r2SCAN gives the point defect Al_In[0] in InAlO3 [R3c] (40-atom supercell, referenced to the pure elements) an energy of formation of -3.13 eV.
r2SCAN predicts that a neutral S vacancy (next to 5 Pb and 1 Sn) in Pb3SnS4 [P4/mmm] (32-atom cell, from the pure elements) has an energy of formation of 2.29 eV.
r2SCAN+SOC predicts that the point defect B_i[0] in Mo2TiSi6 [C222] (36-atom supercell, referenced to the pure elements) (remark: doubtful: it includes the strain energy of another functional's geometry) has an energy of formation of 1.51 eV.
PBEsol predicts that the point defect Zr_Hg[0] in HgZr3 [Pm-3n] (32-atom supercell, Hg-rich conditions) has an energy of formation of 2.02 eV.
SevenNet-l3i5 (machine-learned potential) predicts that the point defect Si_Ti[0] in C54 TiSi2 (-3% biaxial (010) strain, 36-atom supercell, Si-rich conditions) has an energy of formation of 1.45 eV.
r2SCAN predicts that the point defect V_Mo[0] (next to 5 Ge and 5 Si) in Mo2W2Ge3Si5 [Pm] (24-atom supercell, referenced to the pure elements) has an energy of formation of 3.13 eV.
PBEsol predicts that the point defect V_C[0] (site 4 of 5) in MoW4C5 [Cm] (30-atom supercell, referenced to the pure elements) has an energy of formation of 2.75 eV.
r2SCAN gives a neutral C vacancy in Zr2CS MAX phase [P63/mmc] (32-atom cell, from the pure elements) an energy of formation of 3.47 eV.
PBE predicts that the point defect Mg_Ge[0] in Mg2GeSiN4 [Pc] (32-atom supercell, referenced to the pure elements) has an energy of formation of 2.94 eV.
AM05 predicts that the point defect V_N[0] (site 6 of 8) in GeSi5N8 [Pm] (28-atom supercell, referenced to the pure elements) (remark: doubtful: it includes the strain energy of another functional's geometry) has an energy of formation of 5.60 eV.
PBE gives the point defect V_Si[0] (6-fold site) in GeSi2N4 [Imma] (28-atom supercell, referenced to the pure elements) (remark: doubtful: it includes the strain energy of another functional's geometry) an energy of formation of 8.57 eV.
PBEsol predicts that the point defect Ag_Cu[0] in AlCuAg [P3m1] (27-atom supercell, referenced to the pure elements) has an energy of formation of 0.03 eV.
SevenNet-l3i5 (machine-learned potential) predicts that the point defect H_i[0] in Ta2O5 [Pbam] (28-atom supercell, O-rich conditions) has an energy of formation of 0.50 eV.
r2SCAN predicts that the point defect Se_i[0] in Zn2Cd2S3Se [Pm] (32-atom supercell, referenced to the pure elements) has an energy of formation of 1.68 eV.
vdW-DF-C09 gives the point defect O_i[0] in CuAg3I4 [P-43m] (32-atom supercell, referenced to the pure elements) (remark: doubtful: it includes the strain energy of another functional's geometry) an energy of formation of 0.74 eV.
PBE gives the point defect V_Nb[0] in NbFeO4 [Cmmm] (36-atom supercell, referenced to the pure elements) (remark: doubtful) an energy of formation of 8.90 eV.